First-principles data

- gas-phase dissociative electron attachment e⁻ + GaMe2(SiH3) → GaMe2 + SiH3⁻: PBE0-D3(BJ)//ωB97X-D3(BJ) (remark: not checked against measurements) thermochemical threshold energy at 0 K 1.57 eV